First-principles data

ZnSe (F-43m) with 6.25% of the Se atoms replaced by P (1.4×10²¹ cm⁻³), non-SOC calculation, ordered array of neutral impurities, host at its undoped r2SCAN lattice constants by LAK on r2SCAN geometries (remark: not checked against measurements; the mass is rough, as the band is strongly mixed) -> zone-folding-corrected Fermi velocity ratio vF(doped)/vF(undoped band) 1.01
BAs (F-43m) with 6.25% of the As atoms replaced by Ge (2.3×10²¹ cm⁻³), non-SOC calculation, ordered array of neutral impurities, host at its undoped r2SCAN lattice constants by TASK on r2SCAN geometries (remark: not checked against measurements) -> zone-folding-corrected Fermi velocity ratio vF(doped)/vF(undoped band) 0.99, spectral weight of the band crossing EF after unfolding 86 %, Ge band character at EF 9.2 %, site-projected band weight at the Fermi surface (replaced atom, before doping) 3.6 %
F_O-doped α-Ga2O3 (R-3c) at 4.17% O-site occupancy (2.6×10^21 cm^-3), non-SOC calculation, ordered array of neutral impurities, host at its undoped r2SCAN lattice constants by LAK on r2SCAN geometries (remark: not checked against measurements) -> zone-folding-corrected Fermi velocity ratio vF(doped)/vF(undoped band) 1, spectral weight of the band crossing EF after unfolding 97 %, F band character at EF 1.5 %, site-projected band weight at the Fermi surface (replaced atom, before doping) 2.0 %
2H-MoSe2 (P63/mmc) with Te on 1% of the Se sites (3.2×10²⁰ cm⁻³), bulk layered crystal, periodic array of neutral dopants, at the undoped r2SCAN+rVV10 lattice, no spin-orbit coupling by r2SCAN on r2SCAN+rVV10 geometries (remark: not checked against measurements) -> doped-to-undoped conduction band velocity ratio at the filling level for one electron per dopant, corrected for supercell band folding 1.01, retained spectral weight (unfolded conduction band, at the level for 1 electron/dopant) 99 %, Te contribution to the conduction band at the energy reached by filling it with one electron per dopant 0.5 %, pre-doping CB weight on the replaced atom at EF for 1 e⁻ per dopant 0.2 %